Calculated properties

Q: What does SCAN give for Au3PSe4 (I-42m)?
A: The calculated electronic band gap is 0.00 eV.

Task: estimate the PET-OMat-S (machine-learned potential) result for InWTi₂ (P4/mmm, no. 123) (+3% uniaxial strain along [110], other dimensions held) (remark: without LO-TO splitting).
Answer: ω_max(Γ) 278 cm-1

Task: estimate the GGA-PBEsol result for ordered Sc₀.₅Al₀.₅N (P4mm, no. 99).
Answer: average volume per atom 9.9 Å³/atom

Task: estimate the GGA-PBEsol result for ordered Ga₀.₆₂₅In₀.₃₇₅Sb (P3m1, no. 156).
Answer: bulk elastic modulus 47 GPa